Simulation summary

We ran DFT (PBEsol) on orthorhombic Ir2P3RuSc3 (Amm2) and found that its longest P–neighbour distance in the first coordination sphere is 2.709 Å.
When cubic BaBiHfNaO6 (F-43m) is calculated with r2SCAN meta-GGA, the mass density is 7.495 g cm⁻³, the average nearest-neighbour interatomic distance is 2.240 Å, the unit-cell edge length a is 8.294 Å and the mean Hf-site bond distance (CN = 6) is 2.064 Å.
Measurements on unstrained Se (trigonal, P3121) find an electronic permittivity of 12.8 (along c). We ran PBE+D3(BJ) on trigonal elemental selenium (Se) (P3121) ((0001) plane strained biaxially by +3%) (remark: doubtful) and found that its ε_∞ (isotropic average) is 16.65.
We ran DFT (PBE) on Au2CuSn (P-6m2) and found that its atomic volume is 20.4 Å³ per atom.